DFT results

baddeleyite-type hafnia, (V_{O}–N_{O}) defect complex, first O site 4-coordinate by Hf, mean 2.20 Å, second O site 4-coordinate by Hf, mean 2.20 Å, spin-only moments 1 μB (charge 0) and 0 μB (charge -1), charge 0 in a higher-lying local minimum
functional: HISS
remark: the host also self-traps holes; such values missed their lab check
Eem for hole capture at q = -1 (vertical, if radiative): 3.60 eV
vertical optical ionization energy, hole to the valence band, initial charge state 0: 5.65 eV

monoclinic zirconium dioxide (space group P21/c), As_{Zr} defect, spin state with total moment 1 μB for defect charge 0 and 0 μB for defect charge -1
functional: DD-r2SCAN
remark: one charge is never the lowest (negative U); such values missed their lab check
vertical emission energy for radiative capture of an electron by the defect in charge state 0: 2.41 eV
vertical photoionization energy for electron emission from charge state -1: 4.84 eV

α-quartz silicon dioxide, (Sn_{Si}–S_{O}) defect complex, net magnetization 0 μB (q = +2), 1 μB (q = +1), metastable geometry for q = +2
functional: HISS
remark: it has rearranged away from the named sites; one charge is never the lowest (negative U); a lower electronic state was found; such values missed their lab check
vertical emission energy for radiative capture of an electron by the defect in charge state +2: 4.02 eV
vertical optical ionization energy, hole to the valence band, initial charge state +2: 4.95 eV

rocksalt magnesia, Re_{Mg} defect, spin state with total moment 1 μB for defect charge +4 and 2 μB for defect charge +3
functional: hybrid DFT (HSE06)
remark: an unsure charge correction; such energies were too low in their lab check
vertical emission energy for radiative capture of an electron by the defect in charge state +4: 5.08 eV
vertical optical ionization energy, hole to the valence band, initial charge state +4: 1.46 eV

wurtzite gallium(III) nitride (space group P63mc), (V_{Ga}–Si_{Ga}) defect complex, spin state with total moment 1 μB for defect charge -1 and 0 μB for defect charge -2
functional: DFT (r2SCAN)
remark: such energies were too low in their lab check
vertical emission energy for radiative capture of an electron by the defect in charge state -1: 0.47 eV
vertical photoionization energy for electron emission from charge state -2: 1.32 eV
Eem for hole capture at q = -2 (vertical, if radiative): 1.04 eV
vertical optical ionization energy, hole to the valence band, initial charge state -1: 1.90 eV

bixbyite indium(III) oxide, Os_{In} defect, on In bonded to 6 O at 2.18 Å on average, magnetization 2 μB per cell at charge +3 and 3 μB per cell at charge +2, not the lowest-energy form at charge +3
functional: HISS
remark: such values missed their lab check
vertical emission energy for radiative capture of an electron by the defect in charge state +3: 2.04 eV

HfZrO4 (space group Pc), F on O's site next to interstitial H, on the O site with 1 Hf + 2 Zr neighbours at a mean 2.11 Å, net spin 1 μB at charge +1 and 0 μB at charge 0, in a metastable form at charge +1
functional: hybrid DFT (HSE06)
remark: one charge is never the lowest (negative U); the host also self-traps holes; such energies were too low in their lab check
Eem for hole capture at q = 0 (vertical, if radiative): 0.38 eV
vertical optical ionization energy, hole to the valence band, initial charge state +1: 3.84 eV

alpha-aluminum oxide (space group R-3c), C_{O} defect, net magnetization 1 μB (q = +5), 0 μB (q = +4), metastable geometry for q = +4
functional: hybrid DFT (HSE06)
remark: it has rearranged away from the named sites; one charge is never the lowest (negative U); the same atoms are lower as another defect; an unsure charge correction; such energies were too low in their lab check
vertical emission energy for radiative capture of an electron by the defect in charge state +5: 5.15 eV
vertical optical ionization energy, hole to the valence band, initial charge state +5: 2.96 eV

4H-silicon carbide, (V_{Si}–B_{C}) defect complex, h site of Si, k site of C, net magnetization 1 μB in the 0 charge state and 2 μB in the -1 charge state, 0 charge state in a metastable structure
functional: DFT (r2SCAN)
remark: the same atoms are lower as another defect; may be a broken-symmetry spin state; such energies were too low in their lab check
vertical emission energy for radiative capture of an electron by the defect in charge state 0: 1.67 eV
vertical photoionization energy for electron emission from charge state -1: 2.13 eV
Eem for hole capture at q = -1 (vertical, if radiative): 0.48 eV
vertical optical ionization energy, hole to the valence band, initial charge state 0: 0.94 eV

beta-gallium(III) oxide (space group C2/m), Cd_{Ga} defect, Ga site with 6 O ligands, mean bond length 2.00 Å, net spin moment 1 μB when the charge is 0 and 0 μB when it is -1
functional: hybrid DFT (HSE06)
remark: such energies were too low in their lab check
vertical emission energy for radiative capture of an electron by the defect in charge state 0: 2.49 eV
vertical photoionization energy for electron emission from charge state -1: 3.94 eV

diamond cubic Si (space group Fd-3m), Au on Si's site next to interstitial Si, net spin 1 μB at charge 0 and 0 μB at charge -1, in a metastable form at charge 0
functional: DD-r2SCAN
remark: it has rearranged away from the named sites; one charge is never the lowest (negative U); such values missed their lab check
vertical emission energy for radiative capture of an electron by the defect in charge state 0: 0.14 eV
vertical photoionization energy for electron emission from charge state -1: 0.86 eV
Eem for hole capture at q = -1 (vertical, if radiative): 0.29 eV
vertical optical ionization energy, hole to the valence band, initial charge state 0: 1.01 eV

anatase titania, Sc_{Ti} defect, spin state with total moment 1 μB for defect charge 0 and 0 μB for defect charge -1
functional: DFT (r2SCAN)
remark: the same atoms are lower as another defect; such energies were too low in their lab check
vertical emission energy for radiative capture of an electron by the defect in charge state 0: 1.27 eV

cubic boron arsenide (space group F-43m), Ni_{B} defect, spin state with total moment 2 μB for defect charge -1 and 1 μB for defect charge -2
functional: hybrid DFT (HSE06)
remark: such energies were too low in their lab check
vertical emission energy for radiative capture of an electron by the defect in charge state -1: 0.07 eV
vertical photoionization energy for electron emission from charge state -2: 0.35 eV
Eem for hole capture at q = -2 (vertical, if radiative): 1.47 eV
vertical optical ionization energy, hole to the valence band, initial charge state -1: 1.75 eV

cubic Sc2O3 (space group Ia-3), interstitial H, net spin 1 μB at charge 0 and 0 μB at charge -1
functional: hybrid DFT (HSE06)
remark: one charge is never the lowest (negative U); such energies were too low in their lab check
vertical emission energy for radiative capture of an electron by the defect in charge state 0: 1.89 eV
vertical photoionization energy for electron emission from charge state -1: 4.97 eV
Eem for hole capture at q = -1 (vertical, if radiative): 0.74 eV
vertical optical ionization energy, hole to the valence band, initial charge state 0: 3.81 eV

rhombohedral LAO, V_{Al} defect, net magnetization 2 μB (q = +1), 1 μB (q = 0), metastable geometry for q = 0
functional: HISS
remark: the same atoms are lower as another defect; such values missed their lab check
vertical emission energy for radiative capture of an electron by the defect in charge state +1: 3.31 eV
vertical optical ionization energy, hole to the valence band, initial charge state +1: 2.85 eV

cubic Y2O3 (space group Ia-3), Ni on Y's site, on the Y site with 6 O neighbours at a mean 2.28 Å, net spin 1 μB at charge -2 and 0 μB at charge -3, in a metastable form at charge -2
functional: HISS
remark: it has rearranged away from the named sites; a lower electronic state was found; the host also self-traps holes; such values missed their lab check
Eem for hole capture at q = -3 (vertical, if radiative): 4.90 eV

cubic cadmium telluride, Ag_{Cd} defect, spin state with total moment 1 μB for defect charge 0 and 0 μB for defect charge -1
functional: hybrid DFT (HSE06)
remark: such energies were too low in their lab check
vertical emission energy for radiative capture of an electron by the defect in charge state 0: 1.28 eV
vertical photoionization energy for electron emission from charge state -1: 1.42 eV
Eem for hole capture at q = -1 (vertical, if radiative): 0.09 eV
vertical optical ionization energy, hole to the valence band, initial charge state 0: 0.24 eV

zincblende indium(III) phosphide, In_{P} defect, spin state with total moment 2 μB for defect charge +2 and 3 μB for defect charge +1
functional: hybrid DFT (HSE06)
remark: the spin is unsure; such energies were too low in their lab check
vertical emission energy for radiative capture of an electron by the defect in charge state +2: 0.67 eV
vertical optical ionization energy, hole to the valence band, initial charge state +2: 0.68 eV

antiferrodistortive STO, Ag_{Ti} defect, spin state with total moment 1 μB for defect charge -2 and 0 μB for defect charge -3
functional: HISS
remark: depends on the cell's size; may include a distortion of the host itself; such values missed their lab check
vertical emission energy for radiative capture of an electron by the defect in charge state -2: 0.23 eV
vertical photoionization energy for electron emission from charge state -3: 2.54 eV
Eem for hole capture at q = -3 (vertical, if radiative): 1.52 eV
vertical optical ionization energy, hole to the valence band, initial charge state -2: 3.83 eV

ZrSiO4 (space group I41/amd), vacancy of Si, net spin 0 μB at charge -2 and 1 μB at charge -3, in a metastable form at charge -2
functional: DD-r2SCAN
remark: one charge is never the lowest (negative U); a lower electronic state was found; such values missed their lab check
vertical emission energy for radiative capture of an electron by the defect in charge state -2: 0.13 eV
vertical optical ionization energy, hole to the valence band, initial charge state -2: 7.55 eV

hexagonal lanthana, Co_{La} defect, spin state with total moment 5 μB for defect charge +3 and 6 μB for defect charge +2
functional: HISS
remark: the same atoms are lower as another defect; may be a broken-symmetry spin state; the spin is unsure; such values missed their lab check
vertical emission energy for radiative capture of an electron by the defect in charge state +3: 3.61 eV